First-principles data

formula & symmetry & case & theory & remark & result & expt. \\
\hline
Fe2PtNiN & P4/mmm, tetragonal & Ru_Fe, 1 in every 12 substituted & PET-OMat-S (machine-learned potential) & - & substitution energy 1.1 eV & - \\
AgCu2Al4 & R-3m, rhombohedral & Zn_Al (next to 12 Al), 1 in every 16 substituted & DFT-PBEsol & - & substitution energy 0.1 eV & - \\
V3Mo3B4 & C2, monoclinic & Zr_V (12-fold site), 1 in every 9 substituted & DFT-PBEsol & - & substitution energy 1.5 eV & - \\
scheelite-type YVO4 & I41/a & Gd substituting for Y, 1 in 4 & DFT-HSE06 & - & theoretical widest gap near the Fermi level 4.534 eV; theoretical gap between filled and empty levels 4.534 eV; net spin moment of the cell 7 μB; largest spin moment on one atom 6.953 μB & undoped YVO4 (I41/amd): band gap 3.7 eV (host lattice of activated phosphor) \\
Sc2In3Ga3N8 & Cm, monoclinic & neutral V_N (site 6 of 8), vs. pure elements, 32 atoms/cell & r2SCAN+D3(BJ) & doubtful: it includes the strain energy of another functional's geometry & formation energy 2.6 eV & - \\
Sr3Ag9Zn2 & Immm, orthorhombic & - & r2SCAN+SOC & doubtful: it includes the strain energy of another functional's geometry & formation energy -0.2 eV per atom & - \\
Pt2GeSi (100) & Pmc2_1, orthorhombic & 9.1 Å thick film & DFT-r2SCAN & - & surface energy 1.4 J/m² & - \\
Zr4Au4Al3Ga & P-43m & - & r2SCAN+D3(BJ)-ATM & doubtful & mean electronic relative permittivity 19.60; long-wavelength refractive index (mean over directions) 4.427 & - \\
Zr4TiNbN6 & P3m1, trigonal & C_N (site 2 of 6), 1 in every 24 substituted & DFT-r2SCAN & doubtful: the cells may differ in a second way, such as a distortion that only some of them made, so their differences needn't come from the stated change & lattice constant c 15.62 Å & - \\
Sr3AlGaAs4 & Cm, monoclinic & - & DFT (LDA) & doubtful: it includes the strain energy of another functional's geometry & formation energy -1.0 eV per atom & - \\
Ba3Mg2Cu2Sb4 & P-3m1, trigonal & neutral V_Sb (4-fold site), vs. pure elements, 44 atoms/cell & MACE-MPA-0 (machine-learned potential) & - & formation energy 2.7 eV & - \\
Al4Si2SeS & I-4 & - & DFT-PBEsol & - & bulk modulus 66 GPa & - \\
Mg2SnZnO4 & Pm, monoclinic & Li_Mg (site 2 of 2), 25% Li substitution & rMGGAC & - & theoretical gap between filled and empty levels 0.000 eV & - \\
AlSnO3 & P-31m, trigonal & Cd_Al, 1 in every 6 substituted & DFT-r2SCAN & - & lattice constant a 5.057 Å; lattice constant c 6.482 Å; mean distance from the doped site to its 6 nearest neighbours 2.161 Å; change in volume per atom 3.950 % & - \\
Ti3TaCoAl5 & P4mm & neutral Ta vacancy, 40-atom cell & DFT-PBEsol & - & density of states within about 0.4 eV of the Fermi level 0.734 states/eV per atom; spin polarisation near the Fermi level 0.17 %; largest spin moment on one atom 0.101 μB & - \\
W4Pt4Ag3Au & I4mm, tetragonal & - & DFT-r2SCAN & - & density of states within about 0.4 eV of the Fermi level 0.406 states/eV per atom; energy of mixing from WPtAg and WPtAu in the P4/nmm structure -10.83 meV/atom & - \\
Ca3PdAg2 & P4/mmm, tetragonal & neutral V_Ca (14-fold site), vs. pure elements, 24 atoms/cell & BEEF-vdW & doubtful & formation energy 1.5 eV & - \\
Fe2P2O7 & C2/m, monoclinic & - & DFT-r2SCAN & - & magnetic moment 0.7 μB per atom & - \\
MgCuP (10-10) & P-62m, hexagonal & 5.4 Å thick film & BEEF-vdW & doubtful: it includes the strain energy of another functional's geometry & surface energy 1.1 J/m² & - \\
HgZnTe2 (010) & Pna2_1, orthorhombic & 8.9 Å thick film & HSEsol & - & electron affinity 3.7 eV & - \\
Mg3Y4Bi (11-20) & R-3m, rhombohedral & 8.0 Å thick film & DFT-r2SCAN & - & density of states within about 0.2 eV of the Fermi level 1.008 states/eV per atom & - \\
La2Ni3Ge & P-6m2 & - & DFT-HSE06 & - & density of states within about 0.2 eV of the Fermi level 0.427 states/eV per atom & - \\
Sr3SeTe2 & P-3m1 & - & evGW@r2SCAN & - & theoretical band gap 3.2 eV & - \\
LaScBi2O6 & R3 & P substituting for O (site 2 of 2), 1 in 24 & DFT-PBEsol & doubtful: two programs disagree under PBEsol & substitution energy 5.7 eV & - \\